an Al dangling bond bonded to three N, close to the interface of Si<sub>3</sub>N<sub>4</sub> on polar Al<sub>0.25</sub>Ga<sub>0.75</sub>N faces (0.7 Å into the Al0.25Ga0.75N from interface 1, the metal face, (0001), of Al0.25Ga0.75N against Si3N4, total charge 0, reaction: Al-H → bare Al + H on a nearby anion) was studied in HISS + transition-state theory with a kT/h prefactor (remark: one path at one site in one model; not checked against measurements), where its log10 of the ZPE-corrected forward rate constant in s⁻¹ at 125 °C equals -19.3 and its log10 of the ZPE-corrected forward rate constant in s⁻¹ at 400 °C equals -5.9.
a Ge dangling bond (backed by two Ge and one Si) near the interface of SiO2 on relaxed Si0.25Ge0.75(001) (0.5 Å into the Si0.25Ge0.75 from interface 2, total charge 0, reaction: Ge-H + HF → Ge-F + H2) was studied in HSE06 + transition-state theory with a kT/h prefactor (remark: one path at one site in one model; not checked against measurements), where its log10 of the ZPE-corrected forward rate constant in s⁻¹ at 125 °C equals -7.0 and its log10 of the ZPE-corrected forward rate constant in s⁻¹ at 400 °C equals 1.4.
a Ge dangling bond (backed by three Ge) near the interface of GeO2 on Ge(111) (1.0 Å into the Ge from interface 1, total charge 0, reaction: Ge• + H2 → Ge-H + H) was studied in LC-ωPBE + transition-state theory with a kT/h prefactor (remark: one path at one site in one model; the released atom ends up bonded, not free; may include a change elsewhere in the stack; the reactants have a lower arrangement; not checked against measurements), where its log10 of the ZPE-corrected forward rate constant in s⁻¹ at 125 °C equals -3.1 and its log10 of the ZPE-corrected forward rate constant in s⁻¹ at 400 °C equals 3.7.
Within r2SCAN+rVV10 + transition-state theory with a kT/h prefactor, O vacancy near the amorphous HfO<sub>2</sub>/amorphous SiO<sub>2</sub> interface (model 2) (2.6 Å into the amorphous HfO2 from interface 1, total charge 0, reaction: the O vacancy + H2 → 2 H on its cations) (remark: one path at one site in one model; not checked against measurements) is found to have a log10 of the ZPE-corrected forward rate constant in s⁻¹ at 125 °C of 5.7 and a log10 of the ZPE-corrected forward rate constant in s⁻¹ at 400 °C of 8.9.
V_O near the SiO<sub>2</sub>/Si(001) interface (0.1 Å into the Si from interface 1, total charge 0, reaction: Si-Si + HF → Si-F + H-Si) was studied in RPBE + transition-state theory with a kT/h prefactor (remark: one path at one site in one model; not checked against measurements), where its log10 of the ZPE-corrected forward rate constant in s⁻¹ at 125 °C equals -6.3, its log10 of the ZPE-corrected forward rate constant in s⁻¹ at 400 °C equals 1.8, its log10(k<sub>rev</sub>/s⁻¹) with zero-point energy correction at 125 °C equals -7.2 and its log10(k<sub>rev</sub>/s⁻¹) with zero-point energy correction at 400 °C equals 1.2.
a normal Si-O bond in the near-interface region of SiO<sub>2</sub> on Si-strained Si<sub>0.75</sub>Ge<sub>0.25</sub>(001) (0.8 Å into the amorphous SiO2 from interface 1, total charge 0, reaction: Si-O + NH3 → Si-NH2 + H-O) was studied in RPBE + transition-state theory with a kT/h prefactor (remark: one path at one site in one model; may include a change elsewhere in the stack; not checked against measurements), where its log10 of the ZPE-corrected forward rate constant in s⁻¹ at 125 °C equals -13.5, its log10 of the ZPE-corrected forward rate constant in s⁻¹ at 400 °C equals -2.5, its log10(k<sub>rev</sub>/s⁻¹) with zero-point energy correction at 125 °C equals 10.1 and its log10(k<sub>rev</sub>/s⁻¹) with zero-point energy correction at 400 °C equals 11.5.
the •Ge≡Ge3 defect near the HfO<sub>2</sub>/Ge(001) interface (0.7 Å into the Ge from interface 2, the lower (001) face of Ge against HfO2, total charge 0, reaction: Ge-H → bare Ge + H on a nearby anion) was studied in HSE06 + transition-state theory with a kT/h prefactor (remark: one path at one site in one model; not checked against measurements), where its log10 of the ZPE-corrected forward rate constant in s⁻¹ at 125 °C equals 4.6, its log10 of the ZPE-corrected forward rate constant in s⁻¹ at 400 °C equals 8.2, its log10(k<sub>rev</sub>/s⁻¹) with zero-point energy correction at 125 °C equals -3.7 and its log10(k<sub>rev</sub>/s⁻¹) with zero-point energy correction at 400 °C equals 3.3.
an O vacancy in the near-interface region of amorphous Al<sub>2</sub>O<sub>3</sub> on a single MoS<sub>2</sub> layer (2.6 Å into the amorphous Al2O3 from interface 2, total charge +1, reaction: H in the O vacancy → the vacancy + H on a nearby anion) was studied in r2SCAN+rVV10 + transition-state theory with a kT/h prefactor (remark: one path at one site in one model; not checked against measurements), where its log10 of the ZPE-corrected forward rate constant in s⁻¹ at 125 °C equals -11.5, its log10 of the ZPE-corrected forward rate constant in s⁻¹ at 400 °C equals -1.3, its log10(k<sub>rev</sub>/s⁻¹) with zero-point energy correction at 125 °C equals 7.6 and its log10(k<sub>rev</sub>/s⁻¹) with zero-point energy correction at 400 °C equals 10.0.